CoFeVO5 (C2/c) / r2SCAN+U / net magnetic moment μ 0.0 μ_B/atom
Li4Mn4CN2S (P4/mmm) / DFT (r2SCAN) / net magnetic moment μ 0.0 μ_B/atom
rhombohedral Y₂SeF₄ (R-3m) / r2SCAN+rVV10 / net magnetic moment μ 0.0 μ_B/atom
NiAuSn2Bi4 (C2/m) / r2SCAN+rVV10 / net magnetic moment μ 0.0 μ_B/atom
tetragonal SnCa₂S₄ (I-42m) / r2SCAN+rVV10 / net magnetic moment μ 0.0 μ_B/atom
triclinic GeIr₂O₅ (P1) / DFT (r2SCAN) (remark: the magnetic order is undecided) / net magnetic moment μ 0.0 μ_B/atom
orthorhombic CuP₃Se₂S₆ (P2₁2₁2) / DFT (r2SCAN) / net magnetic moment μ 0.0 μ_B/atom
orthorhombic LaAsSe (Pnma) / r2SCAN+rVV10 / net magnetic moment μ 0.0 μ_B/atom